Simulation summary

DFT (PBEsol) run on NaAuICl [R3m] finished: lowest optical phonon frequency at Γ (imaginary shown as negative) = 49.28 cm⁻¹, direction-averaged optical dielectric constant = 3.278, polarization-averaged long-wavelength refractive index = 1.810, birefringence (ne − no) = 0.380
DFT (PBEsol) run on trigonal intermetallic Ni3Co2Cu [P-3m1, no. 164] finished: lowest optical phonon frequency at Γ (imaginary shown as negative) = 42.13 cm⁻¹